HISS + transition-state theory with r2SCAN prefactors gives an O vacancy holding one H in amorphous InGaZnO4 of low density (5.53 g/cm³) (mean over sites) (remark: a learned potential made the glass; not checked against measurements) a log10 of the lowest-barrier hop's rate per second (charge +1, H moves among the metals, at 100 °C) of -8.1, a log10 of the lowest-barrier hop's rate per second (charge +1, H moves among the metals, at 250 °C) of -1.9 and a log10 of the lowest-barrier hop's rate per second (charge +1, H moves among the metals, at 400 °C) of 1.6.